We ran EAM (force field) on intermetallic CoCuAl2 in R3m (+2% biaxial strain in the (10-10) plane) and found that its strain energy is 4.654 meV per atom and its average in-plane stress (σxx + σyy)/2 (tensile > 0) is 2.551 GPa. We ran PET-MAD-S 1.6 (machine-learned potential) on A15 Mo3Ga (-1% biaxial strain in the (001) plane) and found that its strain energy is 3.906 meV per atom and its average in-plane stress (σxx + σyy)/2 (tensile > 0) is -4.221 GPa. When Li2MnCoAs2 (lithium manganese cobalt arsenide) in P-4m2 (+2.4% biaxial strain in the (001) plane, other dimensions held) is calculated with MACE-MPA-0 (machine-learned potential), the strain energy is 7.589 meV per atom and the average in-plane stress (σxx + σyy)/2 (tensile > 0) is 3.151 GPa. When CuPt-ordered In0.5Ga0.5Sb in R3m (-2.4% biaxial strain in the (0001) plane) is calculated with PBE, the strain energy is 12.15 meV per atom and the average in-plane stress (σxx + σyy)/2 (tensile > 0) is -2.355 GPa. When CsI in Fm-3m (+1% biaxial strain in the (111) plane) is calculated with PET-MAD-S 1.6+D3(BJ) (machine-learned potential), the strain energy is 0.249 meV per atom and the average in-plane stress (σxx + σyy)/2 (tensile > 0) is 0.088 GPa. We ran rigid-ion Morse (force field) on ordered Zr0.25Ti0.75O2 in Cmmm (-2.4% biaxial strain in the (010) plane, other dimensions held) and found that its strain energy is 26.78 meV per atom and its average in-plane stress (σxx + σyy)/2 (tensile > 0) is -17.25 GPa. We ran SevenNet-0 (machine-learned potential) on intermetallic Ni3Cu5 in P2/m (+1.5% biaxial strain in the (010) plane) and found that its strain energy is 3.100 meV per atom and its average in-plane stress (σxx + σyy)/2 (tensile > 0) is 2.922 GPa. When HfSn3O8 (hafnium tin oxide) in C222 (-2.25% biaxial strain in the (001) plane, other dimensions held) is calculated with PBEsol, the strain energy is 16.43 meV per atom and the average in-plane stress (σxx + σyy)/2 (tensile > 0) is -8.405 GPa. When a nanosheet of PTeAsSe2 (+3% uniaxial strain in its plane, at right angles to a shortest lattice vector) is calculated with MACE-MPA-0 (machine-learned potential) (remark: doubtful: it relaxed to a cell whose proportions differ from the given one's by over 8%), the strain energy is -0.007 meV per atom and the uniaxial stress as force per unit width (positive for tension) is -0.095 N/m. When rutile TiO2 in P42/mnm (+1.2% biaxial strain in the (100) plane) is calculated with PET-OMAD-S (machine-learned potential), the strain energy is 2.698 meV per atom and the average in-plane stress (σxx + σyy)/2 (tensile > 0) is 3.744 GPa. When MnSe in R-3m (-2% biaxial strain in the (0001) plane) is calculated with MACE-MPA-0 (machine-learned potential), the strain energy is 4.796 meV per atom and the average in-plane stress (σxx + σyy)/2 (tensile > 0) is -1.923 GPa. When InAl2N3 (indium aluminum nitride) in Cc (-2.25% biaxial strain in the (001) plane, other dimensions held) is calculated with PBEsol, the strain energy is 17.92 meV per atom and the average in-plane stress (σxx + σyy)/2 (tensile > 0) is -10.99 GPa. We ran CHGNet 0.3.0 (machine-learned potential) on zincblende InP (-1% biaxial strain in the (001) plane) and found that its strain energy is 0.751 meV per atom and its average in-plane stress (σxx + σyy)/2 (tensile > 0) is -0.406 GPa. When MgAl2SnO6 in P-3m1 (-1% biaxial strain in the (0001) plane) is calculated with vdW-DF2, the strain energy is 2.196 meV per atom and the average in-plane stress (σxx + σyy)/2 (tensile > 0) is -2.986 GPa. When ScAlO3 (scandium aluminum oxide) in R3 (-0.5% biaxial strain in the (0001) plane) is calculated with PBEsol, the strain energy is 0.747 meV per atom and the average in-plane stress (σxx + σyy)/2 (tensile > 0) is -2.240 GPa. We ran GFN1-xTB (tight binding) on Ga7AlP2As6 in R3 (+1.2% biaxial strain in the (0001) plane) and found that its strain energy is 2.351 meV per atom and its average in-plane stress (σxx + σyy)/2 (tensile > 0) is 1.431 GPa.